First-principles data

Mo(CO)6 adsorbed on a full inhibitor layer of N,N-dimethylaniline (bound by PhNMe2 → C8H10N* + ½ H2; 2.2 per nm²) on bare TiN(100) slab (1.78 nm² periodic slab model) was studied in r2SCAN+rVV10 (remark: not checked against measurements), where its molecular adsorption energy (negative if bound) equals -0.51 eV.
Within transition-state theory on r2SCAN+rVV10, the reaction C6H15OSi* + H2O → C6H16OSi + OH* at a full inhibitor layer of butyl(dimethylamino)dimethylsilane (bound by SiMe2(nBu)(NMe2) + H* → SiC6H15* + C2H7N; 2.5 per nm²) on amorphous HfO₂ surface bearing 6.7 OH groups per nm² (supercell area 1.19 nm², p_gas = 10 Pa) (remark: this method missed its lab check on layers' densities and losses; crowded by its periodic images; one patch of a glass that a learned potential made; other bonds change too; the loss may only thin the layer) is found to have a log10 of the net rate per site in s⁻¹ at 150 °C, ignoring competing reactions of -0.3, a log10 of the net rate per site in s⁻¹ at 250 °C, ignoring competing reactions of 1.6, a log10 of the net rate per site in s⁻¹ at 350 °C, ignoring competing reactions of 2.6 and a log10 of the net rate per site in s⁻¹ at 450 °C, ignoring competing reactions of 3.1.
The reaction Ta(NtBu)(NMe2)3 → Ta(NtBu)(NMe2)2* + NMe2* (Ta(NtBu)(NMe2)3 = (tert-butylimido)tris(dimethylamido)tantalum) at a full inhibitor layer of aniline (bound by aniline → C6H6N* + ½ H2; 2.7 per nm²) on bare W(110) slab (1.48 nm² periodic slab model) was studied in optB88-vdW//r2SCAN+rVV10 (remark: not checked against measurements; the inhibitors move aside, over an unknown barrier), where its saddle-point energy relative to the isolated reactants equals 0.57 eV, its activation energy from the adsorbed state equals 1.75 eV, its ETS(inhibited) − ETS(uninhibited), each at its best site equals 4.28 eV and its reaction energy from the separated reactants to the adsorbed products equals -0.36 eV.
The reaction [C7H5O2]* + MoCl5 → Cl* + [C7H5O2]MoCl4* at a full inhibitor layer of benzoic acid (bound by PhCOOH → C7H5O2* + ½ H2; 2.0 per nm²) on bare Mo(110) slab (1.54 nm² periodic slab model) was studied in r2SCAN+rVV10 (remark: not checked against measurements), where its reaction energy from the separated reactants to the adsorbed products equals -2.03 eV.
The reaction Rh(acac)3 → C15H20O6Rh* + H* (by C-H scission; Rh(acac)3 = tris(acetylacetonato)rhodium) at a full inhibitor layer of (dimethylamino)trimethylsilane (bound by SiMe3(NMe2) → SiC5H14N* + ½ H2; 1.9 per nm²), less one molecule per cell, on bare Ru(0001) slab (supercell area 1.57 nm², p_gas = 10 Pa) was studied in transition-state theory on optB88-vdW//r2SCAN+rVV10 (remark: not checked against measurements; a higher saddle may lie on the way; an unconfirmed saddle; assumes that the H is carried off; with estimated vibrations), where its log10 of the net rate per site in s⁻¹ at 150 °C, ignoring competing reactions equals 4.1, its log10 of the net rate per site in s⁻¹ at 250 °C, ignoring competing reactions equals 4.1 and its log10 of the net rate per site in s⁻¹ at 350 °C, ignoring competing reactions equals 4.0.
Within r2SCAN+rVV10, the reaction [C2H3O2]* + HfCl4 → Cl* + [C2H3O2]HfCl3* at a full inhibitor layer of acetic acid (bound by AcOH + OH* → C2H3O2* + H2O; 4.5 per nm²), less one molecule per cell, on monoclinic ZrO₂(1̄11), hydroxylated (4.5 bridging OH per nm²) (1.33 nm² periodic slab model) (remark: an unconfirmed saddle) is found to have a net Bader charge of the reacting Zr atom at the TS of 2.67 e, a net Bader charge of the reacting O atom at the TS of -1.30 e, a net Bader charge of the reacting Hf atom at the TS of 2.60 e and a net Bader charge of the reacting Cl atom at the TS of -0.68 e.
H2 adsorbed on product state of O-H* + Mo(C₆H₆)₂ → O-Mo(C₆H₆)(C₆H₆·H)* on amorphous Ta₂O₅ with 4.7 OH per nm² (1.27 nm² periodic slab model) was studied in r2SCAN+rVV10 (remark: one patch of a glass that a learned potential made; the slab has a lower form), where its change in the surface-normal dipole moment per cell on adsorption, positive if its positive end is on the vacuum side equals -0.01 e Å, its ΔE_ZPE of adsorption equals 0.05 eV and its adsorption entropy ΔS_ads at 250 °C and 1 bar, harmonic approximation equals -68 J/(mol K).
Within ωB97M-V//r2SCAN+rVV10, the reaction Mo(MeCp)(CO)2(NO) → Mo(MeCp)(CO)(NO)* + CO (Mo(MeCp)(CO)2(NO) = dicarbonyl(methylcyclopentadienyl)(nitrosyl)molybdenum) at a full inhibitor layer of acetic acid (bound by AcOH + OH* → C2H3O2* + H2O; 3.4 per nm²), less one molecule per cell, on amorphous SiO2 with 4.1 OH per nm² (1.45 nm² cell) (remark: not checked against measurements; one patch of a glass that a learned potential made; the slab has a lower form) is found to have a reaction energy from the separated reactants to the adsorbed products of 0.50 eV and a reaction energy including product desorption, relative to the separated reactants of 0.60 eV.
Within transition-state theory on HSE06-D3(BJ)//r2SCAN+rVV10, tricarbonyl(2,3-dimethylbutadiene)ruthenium adsorbed on bare a-Al₂O₃ (1.11 nm² periodic slab model) (remark: not checked against measurements; one patch of a glass that a learned potential made) is found to have an Arrhenius activation energy for molecular desorption (250 °C) of 1.14 eV, a 150 °C rate constant for desorption as the intact molecule, as log10(k/s⁻¹) of 5.7, a 250 °C rate constant for desorption as the intact molecule, as log10(k/s⁻¹) of 8.4, a 350 °C rate constant for desorption as the intact molecule, as log10(k/s⁻¹) of 10.1 and a 450 °C rate constant for desorption as the intact molecule, as log10(k/s⁻¹) of 11.4.
The reaction O-[C5H13O2Si]* + HfCl4 → O-HfCl3* + [C5H13O2Si]Cl at a full inhibitor layer of trimethoxy(propyl)silane (bound by Si(nPr)(OMe)3 + H* → SiC5H13O2* + CH4O; 2.0 per nm²), less one molecule per cell, on amorphous WO₃ surface bearing 4.1 OH groups per square nanometer, a model of the native oxide on W metal (supercell area 1.46 nm², p_gas = 10 Pa) was studied in transition-state theory on ωB97M-V//r2SCAN+rVV10 (remark: not checked against measurements; a higher saddle may lie on the way; an unconfirmed saddle; one patch of a glass that a learned potential made; the by-product is still bonded; with estimated vibrations), where its log10 of the net rate per site in s⁻¹ at 150 °C, ignoring competing reactions equals -17.5, its log10 of the net rate per site in s⁻¹ at 250 °C, ignoring competing reactions equals -11.7 and its log10 of the net rate per site in s⁻¹ at 350 °C, ignoring competing reactions equals -7.9.
The reaction MoCl5 → MoCl4(Cl)* + Cl* (in which the surface's Si-Cl bond parts, with what it took from the surface in brackets) on β-Si₃N₄(0001) slab with surface densities of 6.0 nm⁻² for Cl and 6.0 nm⁻² for NH (1.50 nm² periodic slab model) was studied in rev-vdW-DF2//r2SCAN+rVV10 (remark: not checked against measurements), where its reaction energy from the separated reactants to the adsorbed products equals -0.31 eV.
The reaction Si-H* + Ru(dmbd)(CO)3 → Si-Ru(CO)3(dmbd·H)* (Ru(dmbd)(CO)3 = tricarbonyl(2,3-dimethylbutadiene)ruthenium) on silicon (100)-(2×1) surface in which every dimer carries one OH group and one hydrogen atom (OH always on the same side of the row) (1.18 nm² periodic slab model) was studied in r2SCAN+rVV10, where its bond distance of the new H-C bond in the final state equals 1.14 angstrom and its bond distance of the new Ru-Si bond in the final state equals 2.55 angstrom.
Within rev-vdW-DF2//r2SCAN+rVV10, the reaction [C2H6N]* + Ru(tmm)(CO)3 → [C2H6N]Ru(tmm)(CO)2* + CO (Ru(tmm)(CO)3 = tricarbonyl(trimethylenemethane)ruthenium) at a full inhibitor layer of bis(dimethylamino)dimethylsilane (bound by SiMe2(NMe2)2 → SiC4H12N* + C2H6N*; 1.3 per nm²) on bare C54-phase TiSi₂(001) (1.57 nm² periodic slab model) (remark: not checked against measurements; a higher saddle may lie on the way; from a constrained structure, not a true saddle; the constraint may raise the top; the slab has a lower form; the true top may be higher) is found to have an activation energy from the adsorbed state of 3.92 eV.
Within r2SCAN+rVV10, the reaction Ru(chd)(CO)3 → C9H7O3Ru* + H* (by C-H scission; Ru(chd)(CO)3 = tricarbonyl(1,3-cyclohexadiene)ruthenium) on disordered RuO2 layer on Ru(0001), with 3.8 OH per nm² (a model of ruthenium's native oxide) (1.57 nm² cell) (remark: one patch of a glass that a learned potential made) is found to have a bond distance of the new H-O bond in the final state of 1.01 angstrom.
Within rev-vdW-DF2//r2SCAN+rVV10, the reaction RuCp2 → Ru(C5H5)* + C5H5* (RuCp2 = bis(cyclopentadienyl)ruthenium) on bare Co(0001) slab (0.84 nm² periodic slab model) (remark: r2SCAN+rVV10 missed its lab check on barriers; a higher saddle may lie on the way; crowded by its periodic images; the adsorbed molecule has a nearly broken bond) is found to have an activation energy from the adsorbed state of 0.79 eV.
Within r2SCAN+rVV10, tetrakis(dimethylamido)hafnium adsorbed on a full inhibitor layer of aniline (bound by aniline + OH* → C6H6N* + H2O; 3.3 per nm²) on hydroxylated hexagonal La₂O₃(0001) (10.0 OH/nm²) (1.20 nm² periodic slab model) (remark: the slab has a lower form; the surface has many forms, and lower ones may exist) is found to have a d_min(Hf_molecule–H_inhibitor) of 3.10 angstrom, a Hf height of the precursor above the pristine layer's top heavy atom of 2.2 angstrom and a net QTAIM (Bader) charge of the adsorbed species of 0.01 e.
Within r2SCAN+rVV10, H2 adsorbed on amorphous MoO3 with 4.1 OH per nm² (a model of molybdenum's native oxide), carrying the product of O-H* + Mo(NtBu)2(NMe2)2 → O-Mo(NtBu)2(NMe2)* + HNMe2 (1.46 nm² cell) (remark: one patch of a glass that a learned potential made) is found to have a change in the surface-normal dipole moment per cell on adsorption, positive if its positive end is on the vacuum side of 0.01 e Å, a ΔE_ZPE of adsorption of 0.06 eV and an adsorption entropy ΔS_ads at 250 °C and 1 bar, harmonic approximation of -77 J/(mol K).
Within r2SCAN+rVV10, the reaction [C2H5O]* + Hf(NMe2)4 → NMe2* + [C2H5O]Hf(NMe2)3 (Hf(NMe2)4 = tetrakis(dimethylamido)hafnium) at a full inhibitor layer of ethanol (bound by EtOH → C2H5O* + ½ H2; 4.7 per nm²) on bare Cu(111) slab (1.48 nm² periodic slab model) (remark: not checked against measurements; from a constrained structure, not a true saddle; the top may be a constrained point on the way into the layer) is found to have a saddle-point energy relative to the isolated reactants of 0.01 eV.
Within optB88-vdW//r2SCAN+rVV10, the reaction [C6H6N]* + Hf(NMe2)4 → NMe2* + [C6H6N]Hf(NMe2)3 (Hf(NMe2)4 = tetrakis(dimethylamido)hafnium) at a full inhibitor layer of aniline (bound by aniline + OH* → C6H6N* + H2O; 4.9 per nm²), less one molecule per cell, on hydroxylated w-ZnO(0001) with 5.6 bridging OH nm⁻² (1.44 nm² periodic slab model) (remark: not checked against measurements; a surface atom is drawn up, over an unknown barrier; in the adsorbed product the ligand only bridges to the surface; other bonds change too; the polar slab has an unscreened field) is found to have a reaction energy from the separated reactants to the adsorbed products of 1.15 eV.
Within r2SCAN+rVV10, aniline adsorbed on clean (111) face of CoSi₂ exposing a Si-Co-Si triple layer (1.10 nm² periodic slab model) is found to have a change in the surface-normal dipole moment per cell on adsorption, positive if its positive end is on the vacuum side of 0.73 e Å, a ΔΦ of -1.22 eV, a ΔE_ZPE of adsorption of 0.08 eV and an adsorption entropy ΔS_ads at 250 °C and 1 bar, harmonic approximation of -185 J/(mol K).